HCl-induced aluminum–oxygen bond cleavage in [Al(OH)3–OSi(OH)3]⁻ (a molecular model of aluminum silicate) in aqueous medium, 3 extra explicit H2O, [preassociated etchant] = 1 M, via initial coordination of the entering group to the metal by ωB97M-V/C-PCM//B3LYP-D4 (remark: this method missed its lab check; includes the metal's uptake of water; the metal may hold too few waters; forms with a further bridge, which can be much lower, were left out) => Gibbs free energy of the first transition state (Al-Cl bond formation and H transfer) relative to the separated reactants at 25 °C -6.8 kJ/mol
breaking of the Si-O bond in a cluster model of SiO2, Si(OH)3-OSi(OH)3, by H3PO4 with H3O⁺ participation in the aqueous phase, 1 M pre-complexed etchant, +3 explicit H2O, associative route by ωB97M-V/C-PCM//B3LYP-D4 (remark: this method missed its lab check) => Gibbs free energy of the first transition state (Si-O bond formation and H transfer) relative to the separated reactants at 25 °C 77.6 kJ/mol, free energy ΔG of the reaction intermediate referenced to infinitely separated reactants (adduct, 25 °C) 38.5 kJ/mol, Gibbs energy change from the separated reactants to transition state 2 (Si–O bond scission accompanied by 2 hydrogen transfers) at 25 °C 74.0 kJ/mol, relative free energy of the product complex (PC) at 25 °C, with the sum of the isolated reactants set to zero 41.0 kJ/mol
breaking of the Si-Ge bond in a cluster model of SiGe, SiF3-Ge(SiH3)3, on reaction with OH⁻ in the aqueous phase, explicit solvation by 3 further H2O, 1 mol dm⁻³ etchant, by an associative mechanism by PBE0-D3(BJ)/SMD//B3LYP-D4 (remark: this method missed its lab check; no saddle was found, so a constrained structure stands in for it) => Gibbs free energy of the first transition state (Si-O bond formation and H transfer) relative to the separated reactants at 25 °C 38.2 kJ/mol
breaking of the Si-O bond in a cluster model of SiO2, SiF3-OSiF3, on reaction with HF2⁻ in the aqueous phase, explicit solvation by 3 further H2O, 1 mol dm⁻³ etchant, by an associative mechanism by PBE0-D3(BJ)/SMD//B3LYP-D4 (remark: this method missed its lab check; no saddle was found, so a constrained structure stands in for it) => ΔG_TS1 relative to the sum of the isolated reactants (Si–F bond making, T = 25 °C) 30.2 kJ/mol